First-principles data

| formula | space group | case | theory | result |
|---|---|---|---|---|
| (11-20) WC-type TaN surface | - | 7.4 Å thick film | PBE | γ_surf 3.07 J m-2 |
| yttrium iron boride (YFe2B2) | I4/mmm | (100) face, 5.4 Å thick film | PBE | nearest-neighbor distance averaged over all atoms 2.104 Å; slab thickness between the outermost nuclei 3.628 Å; min. internuclear distance 1.805 Å |